Calculated properties

rVV10 gives the (10-10) face of cadmoselite (cadmium selenide) (11.1 Å film) (remark: doubtful: it includes the strain energy of another functional's geometry) a specific surface energy of 0.4 J/m2. DFT (r2SCAN) gives the MnFeNi (11-20) surface [#156] (3.6 Å film) (remark: doubtful: it includes the strain energy of another functional's geometry) a specific surface energy of 1.1 J/m2. DFT-PBEsol predicts that the (111) surface of Rb2OsBr6 [Fm-3m] (6.0 Å film) has a specific surface energy of 0.1 J/m2. DFT-PBEsol gives the Ta2VSi6 (001) surface [#21] (13.0 Å film) a specific surface energy of 2.6 J/m2. vdW-DF2 gives the ilmenite-type lithium niobate (10-11) surface (4.3 Å film) (remark: doubtful: it includes the strain energy of another functional's geometry) a specific surface energy of 0.9 J/m2. MACE-MPA-0 (machine-learned potential) gives the MgCdZn2O4 (010) surface [#38] (12.0 Å film) a specific surface energy of 2.0 J/m2. DFT (LDA) predicts that the zincblende gallium antimonide (110) surface (17.1 Å film) has a specific surface energy of 0.6 J/m2. r2SCAN+SOC predicts that the Nb2Mo3 (100) surface [#12] (13.0 Å film) (remark: doubtful: it includes the strain energy of another functional's geometry) has a specific surface energy of 3.1 J/m2. DFT-PBEsol gives the BaPtZnGa (11-20) surface [#160] (8.8 Å film) a specific surface energy of 0.8 J/m2. PET-OMAD-S (machine-learned potential) gives the Cu2ZnPbS4 (100) surface [#82] (11.1 Å film) a specific surface energy of 0.6 J/m2. MS2 predicts that the cubic silicon diphosphide (001) surface (5.7 Å film) (remark: doubtful: it includes the strain energy of another functional's geometry) has a specific surface energy of 0.6 J/m2. DFT (r2SCAN) predicts that the cotunnite-type barium iodide (010) surface (8.2 Å film) (remark: doubtful: it includes the strain energy of another functional's geometry) has a specific surface energy of 0.2 J/m2. rigid-ion Morse (force field) predicts that the GeSiO4 (010) surface [#65] (6.1 Å film) has a specific surface energy of 1.7 J/m2. PET-MAD-S 1.6 (machine-learned potential) gives the Al5P3As2 (100) surface [#44] (3.9 Å film) a specific surface energy of 0.7 J/m2. DFT-PBEsol gives the antifluorite lithium sulfide (111) surface (9.9 Å film) (remark: doubtful: it includes the strain energy of another functional's geometry) a specific surface energy of 0.4 J/m2. DFT (r2SCAN) predicts that the (001) surface of marcasite FeTe2 [Pnnm] (3.9 Å film) (remark: doubtful) has a specific surface energy of 0.8 J/m2.